Computed values

TaMo2SiC4 (P3m1) by r²SCAN => ΔHf 0.04 eV/atom
CsKTe (R-3m) by HSE => calculated direct band gap 2.823 eV
Fe4PdPt3 (I4/mmm) by r²SCAN => density ρ 13.71 g/cm3, average distance from each atom to its closest neighbor 2.679 Å, lattice constant a 5.465 Å, c 7.423 Å, average Fe-site bond length (12 nearest neighbors) 2.697 Å
Hf₃Se₄Te₂ (C2/m) by HISS => calculated electronic band gap 0.74 eV
In₃CoNi₂ (Cmmm) by HSE (remark: doubtful: it includes the strain energy of another functional's geometry) => ΔHf -0.01 eV/atom
CaCdAsH (P63mc) by PBEsol+D3(BJ)-ATM => bulk modulus 56 GPa
CoRuTa (P6₃/mmc), at 9 GPa by r²SCAN => electronic density of states near the Fermi level (within about 0.2 eV) 0.592 states/eV per atom
Sn₂NaAgF₆ (R3) by HSE => volume 16.3 Å3/atom
Ga₂BNP₂ (Cm) by HSE => lowest zone-center optical phonon frequency (negative if imaginary) 133.5 cm^-1
Ga₂AgNi₂ (P-3m1), on the lattice of Pt2AgGa2 by LDA (VWN) => calculated electronic band gap 0.00 eV
Pb4SnTe5 (R-3m) by GGA-PBEsol => volume 33.0 Å3/atom
BiCuSrSe₃ (P2₁/m) by r²SCAN => lowest zone-center optical phonon frequency (negative if imaginary) 38.99 cm^-1, average lattice thermal conductivity at 300 K 0.922 W/(m K), isotropic average of the lattice thermal conductivity tensor at 300 K in the absence of isotopic disorder 0.923 W/(m K)
FrAgCu2Se2 (C2/m), -2% biaxial strain in the (010) plane by TM => calculated direct band gap 1.514 eV
ordered Sb₂S₁.₅Se₀.₅Te (R3m), +3.6% shear strain between [11-20] and [1-100] by r²SCAN+D3(BJ) => lowest zone-center optical phonon frequency (negative if imaginary) 14.67 cm^-1
ordered Mg₀.₂Hg₀.₂Zn₀.₆Te (R3m) by GGA-PBEsol => lowest zone-center optical phonon frequency (negative if imaginary) 21.57 cm^-1, κL (⊥ c, 300 K) 3.368 W/(m K)
LaCa₂N₂ (R-3m) by HSE06+D3(BJ) => ΔHf -1.08 eV/atom
SnCdPAs (I2₁2₁2₁) by GGA-PBEsol => volume 26.4 Å3/atom
InGa4As5 (R3m) by GGA-PBEsol => shear modulus (VRH average) 37.73 GPa, polycrystalline Young's modulus (Hill) 94.83 GPa, stiffness matrix element C11 120.4 GPa, stiffness matrix element C12 39.68 GPa, stiffness matrix element C13 32.88 GPa, stiffness matrix element C33 133.4 GPa
Zn2SnSiAs4 (I-42m), +0.8% biaxial strain in the (001) plane by HSE => calculated electronic band gap 0.68 eV
TaSiCSn (R3m) by PET-OMat-S (machine-learned potential) => ΔHf 0.66 eV/atom
CoB (I4₁/amd) by TM (remark: doubtful: it includes the strain energy of another functional's geometry) => ΔHf -0.42 eV/atom
HfCu₂P₂ (P-3m1) by GGA-PBEsol => electronic density of states near the Fermi level (within about 0.2 eV) 0.129 states/eV per atom, shear modulus (VRH average) 66.62 GPa, polycrystalline Young's modulus (Hill) 173.9 GPa, stiffness matrix element C11 257.6 GPa, stiffness matrix element C12 97.20 GPa, stiffness matrix element C13 96.39 GPa
PbZnLi₂O₄ (I-42m) by SevenNet-0 (machine-learned potential) => bulk modulus 69 GPa
ZnHg₂SeTe₂ (I-4m2) by LAK => calculated electronic band gap 0.00 eV
Zn₅Ni₄Cu (P4/mmm) by LDA (remark: doubtful: it includes the strain energy of another functional's geometry) => ΔHf -0.24 eV/atom
tetragonal Ni₃Ta, -3.6% biaxial strain in the (001) plane by r²SCAN => out-of-plane strain ε⊥ for the (001) orientation 3.660 %
GaCuPt₂ (Pmmm) by r²SCAN => density ρ 15.58 g/cm3, average distance from each atom to its closest neighbor 2.653 Å, lattice constant a 2.837 Å, lattice constant b 3.492 Å, c 5.631 Å, average Ga-site bond length (12 nearest neighbors) 2.711 Å
Mo₂HfWS₈ (P-6m2) by r²SCAN+D3(BJ)-ATM => ΔHf -1.13 eV/atom
ordered Mg₀.₅Zn₀.₅PbBr₄ (C2/m) by LDA => CBM effective mass 0.54 m0
TaYGe (P4/nmm) by LDA => calculated electronic band gap 0.00 eV
ordered Ge₀.₁₂₅Si₀.₈₇₅ (Cm), -0.8% biaxial strain in the (001) plane by GGA-PBEsol => strain energy per atom 1.533 meV/atom, avg. in-plane stress (+ = tension) -1.499 GPa
Sc3Ir2Sn (P4/mmm) by HSE => electronic density of states near the Fermi level (within about 0.4 eV) 0.258 states/eV per atom